First-principles data

At the MACE-MPA-0 (machine-learned potential) level, Al<sub>3</sub>Ni<sub>3</sub>Ru<sub>2</sub>Si<sub>2</sub> (space group #38) shows a bulk modulus K of 206 GPa.

At the GGA-PBEsol level, Ga<sub>4</sub>Ba<sub>3</sub>Si<sub>2</sub> (space group #12) shows a bulk modulus K of 50 GPa.

According to r2SCAN+D3(BJ), Ta<sub>2</sub>FeS<sub>6</sub> (space group #8) has a bulk modulus K of 53 GPa.

At the PET-OMAD-S (machine-learned potential) level, Hf3WC4 (space group C2/m) shows a bulk modulus K of 260 GPa.

At the PET-MAD-S 1.6 (machine-learned potential) level, Cu4Hf2Se5S (space group Pm) shows a bulk modulus K of 42 GPa.

At the SG4 level, ScAlSe2Te (space group Imm2, no. 44) shows a bulk modulus K of 47 GPa.

According to r2SCAN+D3(BJ), TaWS4 (space group Pmma) has a bulk modulus K of 60 GPa.

According to GGA-PBEsol, Fr5AuBr4 (space group I4/mmm) has a bulk modulus K of 12 GPa.

According to SevenNet-l3i5+D3(BJ) (machine-learned potential), TiP<sub>2</sub>O<sub>6</sub>F<sub>2</sub> (space group #147) has a bulk modulus K of 23 GPa.

In experiments on Cr2GaC (MAX 211), the bulk modulus is 188 GPa (anvil cell compression). At the GGA-PBEsol level, chromium gallium carbide (Cr<sub>2</sub>GaC) (space group #166) shows a bulk modulus K of 186 GPa.

At the GGA-PBEsol level, Sn<sub>4</sub>PbSTe<sub>4</sub> (space group #139) shows a bulk modulus K of 48 GPa.

At the PET-OMat-S (machine-learned potential) level, ordered W<sub>0.75</sub>Mo<sub>0.25</sub>C (space group #44) shows a bulk modulus K of 368 GPa.